{"compound": "BeLi5NaTe4", "space_group": "No. 15", "method": "r2SCAN", "distance from the electrons' edge to the other spin's [eV]": 0.00, "electrons' distance to the next band at their edge [eV]": 0.07, "holes' least distance to the next band, among the states near their edge [eV]": 0.00, "hole mass in the lightest direction [mₑ]": 0.69, "hole mass in the heaviest direction [mₑ]": 1.45, "distance from the holes' edge to the other spin's [eV]": 0.00}
{"compound": "AgAsSe", "space_group": "Pnma", "method": "HSE06", "theoretical least direct gap [eV]": 0.10, "theoretical band gap with spin-orbit coupling [eV]": 0.00}
{"compound": "Pa7Ca8TeF48", "space_group": "No. 225", "method": "PBEsol", "remark": "the magnetic order is undecided", "largest atomic moment [μB]": 0.77, "magnetisation [T]": 0.06, "lead of parallel spins over the best other order [meV per magnetic atom]": 0.0}
{"compound": "AcNiC2", "space_group": "Cc", "system": "(100) surface, no spin", "method": "r2SCAN", "surface energy [J/m2]": 0.78}
{"compound": "Na4CaOs3O12", "space_group": "P-6", "method": "r2SCAN", "volume [Å³/atom]": 12.2}
{"compound": "indium antimonide-I", "method": "r2SCAN+rVV10", "formation energy [eV/atom]": -0.20, "experiment": "formation enthalpy = -7.44 kcal/mol (298 K)"}
{"compound": "FeGe16Si6O44(PO4)", "space_group": "C2", "method": "r2SCAN", "remark": "the magnetic order is undecided", "magnetic moment [μB/atom]": 0.07}
{"compound": "SnPdTe", "space_group": "No. 198", "method": "r2SCAN", "density [g/cm³]": 8.26, "energy above competing phases [meV/atom]": 30, "cohesive energy [eV/atom]": 3.63, "states at Fermi level [per eV per atom]": 0.25}
{"compound": "Ba16OTe15", "space_group": "No. 160", "method": "r2SCAN+rVV10", "volume [Å³/atom]": 42.7}
{"compound": "lonsdaleite germanium", "method": "the study of doping limits (r2SCAN, against HSE06's band edges)", "n-type doping limit below the conduction-band bottom [eV]": -0.68, "p-type doping limit above the valence-band top [eV]": -1.73, "lower doping limit [eV]": -1.73}
{"compound": "Al7YN8", "space_group": "No. 8", "method": "r2SCAN", "theoretical band gap [eV]": 3.81}
{"compound": "In2SrSe4", "space_group": "No. 166", "method": "HSE06+D3", "theoretical band gap [eV]": 0.74}